Calculated properties

Within DFT-r2SCAN, the (100) surface of Pb4S3Se (Pmmn) (4.2 Å film) is found to have an ionization potential of 4.93 eV. Within DFT-r2SCAN, the (11-20) surface of Rb2AgRhCl6 (P-3m1) (10.4 Å film) is found to have an ionization potential of 5.73 eV.